Calculated properties

CHOH on acac-precovered Rh(111) (1.3 acac/nm²), 1.57 nm² cell, acac: acetylacetonate | r2SCAN+rVV10//rev-vdW-DF2 (remark: the same calculation in rev-vdW-DF2 missed its lab check on clean surfaces; the slab's lower magnetic state isn't used; the clean surface's cell may differ in width) | ΔE_ads relative to the clean surface (positive = weaker adsorption) -0.30 eV
AlH3(N(CH3)3) adsorbed on Ir(111) precovered with 3.1 acac per nm², 1.61 nm² cell, acac: acetylacetonate | rev-vdW-DF2 (remark: this method missed its lab check on clean surfaces; a bond is so stretched that an adsorbate may be little more than its pieces; the layer rearranges into a higher form than its reference, and a lower one may exist; an adsorbed state may be short-lived; it may split as it lands; the layer has a lower arrangement that the search missed; the search may have missed a lower arrangement of the layer; the clean surface's cell may differ in width) | ΔE_ads relative to the clean surface (positive = weaker adsorption) 0.97 eV
C6H6* on O-precovered Mo(321), 16.2 O nm⁻², slab area 1.11 × 10⁻¹⁴ cm² per cell | RPBE//rev-vdW-DF2 (remark: the same calculation in rev-vdW-DF2 missed its lab check on clean surfaces; it binds differently on the clean surface) | ΔE_ads relative to the clean surface (positive = weaker adsorption) 1.17 eV
CH3CHI/Ru(0001) precovered with hfac at a density of 1.3 nm⁻², 1.59 nm² cell, hfac: hexafluoroacetylacetonate | RPBE//rev-vdW-DF2 (remark: the same calculation in rev-vdW-DF2 missed its lab check on clean surfaces; the clean surface's cell may differ in width) | ΔE_ads relative to the clean surface (positive = weaker adsorption) -1.75 eV